## regular Si-Si bond with added H and Cl near the interface of SiO2 on Si0.75Ge0.25(001) strained to Si, depth in Si0.75Ge0.25 = 1.6 Å, relative to interface 1
r2SCAN results
remark: one site in one model; not checked against measurements
ΔEb (positive if bound) vs. free H and Cl atoms, charge 0 in both initial and final states: 3.99 eV
binding energy (positive if bound) relative to a free H atom and a free Cl atom (Fermi level at the VBM of Si0.75Ge0.25): 3.99 eV
binding energy (positive if bound) relative to a free H atom and a free Cl atom (Fermi level at mid-gap of Si0.75Ge0.25): 3.99 eV
binding energy (positive if bound) relative to a free H atom and a free Cl atom (Fermi level at the CBM of Si0.75Ge0.25): 3.99 eV